Formula & Space group & Case & Functional & Electron work function [eV] & experiment \\
\hline
La3GaN(130) surface & Cmcm & - & r2SCAN & 2.63 & - \\
CaIrGe3(211) surface & Pm-3n & - & r2SCAN & 3.97 & - \\
Cu2SeS & I-42d & (100) surface & PBEsol & 5.65 & - \\
TaNi7P2 & I4/mmm & (116) surface, no spin & r2SCAN & 4.95 & - \\
PrPa2O6(0001) surface & P-3m1 & - & r2SCAN & 2.96 & - \\
W2C (tungsten hemicarbide) & P-31m & (11-21) surface & r2SCAN & 4.72 & W2C (phase not stated): work function = 4.58 eV (Richardson constant 190 A/cm2K2) \\
Ba2Cu5Si2(101) surface & C2/m & - & r2SCAN & 3.14 & - \\
W2Mo2C3 & P63/mmc & (0001) surface & r2SCAN & 4.62 & - \\
CaRh3Si2 & Imma & (130) surface & r2SCAN & 4.05 & - \\
Y3RhC4(112) surface & Immm & - & r²SCAN+rVV10 & 3.01 & - \\
PrB2C2(112) surface & P4/mbm & - & r2SCAN & 2.38 & - \\
MgRuSb(210) surface & F-43m & - & r2SCAN & 3.71 & - \\
NbPt5Si2(102) surface & P4/mcc & - & r²SCAN+rVV10 & 5.05 & - \\
Mo3Ge2Si4(011) surface & Immm & - & r2SCAN & 4.53 & - \\
MoPt2-type WPt2(031) surface & - & - & PBEsol & 5.34 & - \\
RhCuAl2 & Cmme & (221) surface & r2SCAN & 4.37 & - \\
LaOs2B2(110) surface & Fddd & - & r2SCAN & 4.27 & - \\
Ba6Pt2Se(001) surface & C2/m & - & r²SCAN+rVV10 & 2.76 & - \\
Ti2Re3Al(10-11) surface & P6_3/mmc & - & r2SCAN & 3.94 & - \\
Y3CBi(130) surface & Cmmm & - & r2SCAN & 2.76 & - \\
Cu7O8 & C2/m & (100) surface & r²SCAN+U+rVV10 & 6.54 & - \\
BaAc4NiS4(010) surface & Cmcm & non-spin-polarized & PBEsol & 1.54 & - \\
AuI & Cmcm & (010) surface & r²SCAN+rVV10 & 5.05 & - \\
SbS2(0001) surface & P-3m1 & - & r²SCAN+rVV10 & 5.63 & - \\
NaNbTe2 & P21/m & (001) surface & r²SCAN+rVV10 & 1.92 & - \\
hexagonal Ni2In & P63/mmc & (11-20) surface, no spin & r2SCAN & 4.57 & - \\
ScTi2N3(10-1) surface & C2/m & - & r2SCAN & 2.46 & - \\
Co2FeAl(102) surface & P4/mmm & - & r2SCAN & 4.88 & - \\
Sr3NiCu2(041) surface & Cmcm & non-spin-polarized & r2SCAN & 2.45 & - \\
ZrAl2Ge(101) surface & I4/mmm & - & r2SCAN & 4.28 & - \\
Ti6MnCu4Cd2(001) surface & I4/mmm & non-spin-polarized & r2SCAN & 4.19 & - \\
Co2BeSi & Fm-3m & (110) surface & r2SCAN & 5.17 & - \\